tetragonal TiGa2ZnN4 in #121
functional: DD-r²SCANH with spin-orbit coupling
calculated band gap Eg: 4.3 eV

B20 AlPd
functional: r²SCAN+rVV10
E_form: -0.9 eV atom⁻¹
experiment: AlPd (phase not stated): formation enthalpy = -180 kJ/mol, or -0.95 eV/atom

trigonal YLi3As2 in #164
functional: r2SCAN meta-GGA
calculated band gap Eg: 0.5 eV

monoclinic potassium dititanate in #12
functional: r2SCAN meta-GGA
maximum phonon frequency ω_max at the Gamma point (no NAC): 907 cm⁻¹
Raman shift of the strongest line from 120 to 400 cm⁻¹: 284 cm⁻¹
Raman scattering efficiency of the strongest peak in the 120–400 cm⁻¹ range: 147.5 10⁻⁹ per cm and steradian
combined scattering efficiency of all Raman peaks from 120 to 400 cm⁻¹ (longitudinal optical phonons omitted): 389.2 10⁻⁹ per cm and steradian
Raman area ratio A_peak/A_total (strongest peak within 120–400 cm⁻¹ over full spectrum): 17 %

tetragonal AgScSb2 in #129
functional: DFT (PBEsol)
D_calc: 7.56 g/cm3
density of states at the Fermi level: 0.29 per eV per atom

orthorhombic WSc2O6 in #19
functional: r2SCAN meta-GGA
electronic dielectric permittivity εel (r2SCAN meta-GGA): 4.87

rhombohedral AlTi2B2 in #166
functional: r2SCAN meta-GGA
E_form: -0.8 eV atom⁻¹

Cs2PbBi2Te5 in R3m
functional: r2SCAN meta-GGA
high-frequency dielectric constant: 11.26